| compound | space group | case | method | remark | result |
|---|---|---|---|---|---|
| YCuAg3Zn2 | Fmm2 | - | AM05 | doubtful: it includes the strain energy of another functional's geometry | ΔHf -0.19 eV per atom |
| YScCuAg | P4mm | - | DFT (PBEsol) | - | C13 66.04 GPa; C33 130.6 GPa; C44 39.93 GPa; ħω_p (directional average) 4.133 eV; ωp (basal plane) 4.547 eV; free-carrier plasma energy in the c direction 3.147 eV |
| B2 AuMg | Pm-3m | +1.5% isotropic strain within the (001) plane | HSE12+SOC | - | D(E) averaged from about 0.2 eV below to about 0.2 eV above EF 0.240 states/eV per atom; ⟨vF⟩ 15.43 10⁵ m/s |
| MgPt2Si | I4/mmm | on the lattice of MgPt2Ga | TPSS | - | D(E) averaged from about 0.2 eV below to about 0.2 eV above EF 0.708 states/eV per atom; ⟨vF⟩ 4.114 10⁵ m/s |